Computed values

KRb₅F₆ in C2/m by r²SCAN -> mixing energy relative to KF and RbF in the Fm-3m structure 3.660 meV atom⁻¹